Calculated properties

formula & space group & functional & largest single-site spin moment (m_max) [μB] \\
\hline
Na₂Fe₂F₇ & Imm2, no. 44 & DFT-r2SCAN & 4.150 \\